Calculated properties

[TASK] Al2BaO6Zr in P4/mmm: hole effective mass mh* harmonically averaged over directions = 1.874 m_e
[DFT (PBEsol)] NiPdPt2Sc4 in R-3m: D(E) averaged from about 0.2 eV below to about 0.2 eV above EF = 0.667 states/eV per atom
[SevenNet-l3i5 (machine-learned potential)] CuAu-type In0.5Ga0.5P: V/N = 23.5 Å³/atom
[TM] Ge2IrPtSi2 in R-3m, +2.4% (0001) biaxial strain, out-of-plane dimension fixed: calculated bandgap energy = 0.00 eV
[DFT-LDA] Mg4Pt3In in P4/mmm (remark: doubtful: it includes the strain energy of another functional's geometry): enthalpy of formation = -0.68 eV per atom
[PET-OMat-S (machine-learned potential)] AgAl3Ba2In4 in P-4m2: Voigt–Reuss–Hill shear modulus = 10.08 GPa, Young's modulus E in the Hill approximation = 27.97 GPa, stiffness matrix element C11 = 63.28 GPa, stiffness matrix element C12 = 21.73 GPa, stiffness matrix element C13 = 34.49 GPa, stiffness matrix element C33 = 67.22 GPa
[DFT (r2SCAN)] α-cristobalite GeO2 in P41212, under uniaxial strain of +2% in the [100] direction: calculated bandgap energy = 4.06 eV; vs experiment: unstrained GeO2 (amorphous): optical gap 5.6 eV (absorption edge, fused glass)
[r2SCAN+D3(BJ)] C3H5AuClN in P21/m, at a pressure of 2 GPa: CBM effective mass = 1.89 m_e
[optPBE-vdW] AuGa2LaRu in P4/nmm: calculated bandgap energy = 0.00 eV
[mBJ] Ba2LaO6Ru in R-3, under uniaxial strain of +1.6% in the [1-100] direction: magnetic moment per atom = 0.30 μ_B/atom
[DFT (r2SCAN)] CdCs2O4Pb in P-1: CBM effective mass = 0.37 m_e
[r2SCAN+rVV10] V5MoRu4 in P4/mmm: enthalpy of formation = -0.29 eV per atom
[DFT (PBEsol)] Cr5TlV6 in Immm: Voigt–Reuss–Hill shear modulus = 56.85 GPa, Young's modulus E in the Hill approximation = 156.6 GPa, VRH Poisson's ratio = 0.378, longitudinal acoustic velocity (polycrystalline average) = 5.893 km s⁻¹, speed of sound (shear waves, polycrystal) = 2.614 km s⁻¹, Debye temperature ΘD from the average sound velocity = 375.4 K
[DFT (r2SCAN)] P2TaTi3 in I4mm: V/N = 14.8 Å³/atom
[hybrid DFT (HSE06)] Pd5Ti2Zr in Imm2: calculated bandgap energy = 0.00 eV
[HISS] Y5Ti3N8 in R-3m, +1.6% uniaxial strain along [1-100]: D(E) averaged from about 0.4 eV below to about 0.4 eV above EF = 0.217 states/eV per atom, E_strain = 3.616 meV/atom, uniaxial stress (tension positive) = 5.837 GPa
[DFT (r2SCAN)] BeMn3Te4 in P-4m2 (remark: not the ground state): magnetic moment per atom = 1.88 μ_B/atom
[r2SCAN+D3(BJ)] C22H12S2 in P21, at a pressure of 2 GPa: hole effective mass mh* harmonically averaged over directions = 1.921 m_e
[DFT (PBEsol)] Cu2MnO6Te in R3, +1.5% (0001) biaxial strain, out-of-plane dimension fixed (remark: doubtful: the result may have an error that comes from the set-up or the analysis): shortest Mn nearest-neighbour distance = 1.919 angstrom
[DFT (r2SCAN)] CoMoNb in Cm, at a pressure of 5 GPa: a-axis lattice constant = 8.022 angstrom, lattice constant b = 7.426 angstrom, c lattice constant = 6.126 angstrom, calculated density = 9.561 g/cm³, mean nearest-neighbor separation = 2.528 angstrom, shortest Mo nearest-neighbour distance = 2.429 angstrom
[PBE0] Ag2SeSiTe2 in Cmc21, +1.6% (100) biaxial strain: calculated bandgap energy = 1.54 eV
[r2SCAN+rVV10] Nb3S7TeW in Pm, +1.2% (001) biaxial strain: a-axis lattice constant = 5.858 angstrom, lattice constant b = 3.385 angstrom, c lattice constant = 12.55 angstrom, calculated density = 5.435 g/cm³, mean nearest-neighbor separation = 2.477 angstrom, shortest W nearest-neighbour distance = 2.402 angstrom
[SevenNet-0 (machine-learned potential)] ordered Cd0.2Hg0.8Se0.4Te0.6 in C2/m: V/N = 27.6 Å³/atom
[DFT-LDA] HgNi2Sc3 in P4/mmm: D(E) averaged from about 0.2 eV below to about 0.2 eV above EF = 0.723 states/eV per atom